DFT results

## monoclinic C6H15NO8 [P21, #4], p-type carriers
HSE06 + SOC results
remark: The holes are so heavy that they may hop rather than move in bands, which the calculation assumes
thermoelectric power (TEP) at 600 K with doping of 1e+18 per cubic centimetre: 776 uV/K
thermoelectric power (TEP) at 600 K with doping of 1e+19 per cubic centimetre: 577 uV/K
thermoelectric power (TEP) at 600 K with doping of 1e+20 per cubic centimetre: 378 uV/K
thermoelectric power (TEP) at 600 K with doping of 1e+21 per cubic centimetre: 173 uV/K